First-principles data

reaction Ru(C2H5)Cp(CO)2* → Ru(C2H5)(CO)2* + (Cp)* on Ru(0001) precovered with 7.5 NH per nm², simulation cell of 1.59 nm² in the surface plane
functional: rev-vdW-DF2
r(Ru···C) of the scissile bond in the transition structure: 3.25 Å
modulus of the imaginary harmonic frequency of the transition structure on a rigid slab: 48 cm-1
net Bader charge on the adsorbate in the activated complex: -1.35 e
ZPE correction to E_a,fwd: -0.15 eV